Calculated properties

bare a-Al2O3, surface Al atom (bonded to 4 O, and to O of the adsorbate; 1.1 Å below the adsorbate-free surface's top heavy atom) beside intact adsorbed MeOH, coverage = 0.90/nm2 by PBEsol ΔSCF on r2SCAN+rVV10 geometries (remark: one small patch, and a learned potential made the glass; its calibration, in a metal, may not carry over; at best metastable, as a reacted form is lower) -> binding energy Eb of the aluminum 2p3/2 level with respect to the vacuum level of the surface without adsorbates (calibrated to one measured line) 80.18 eV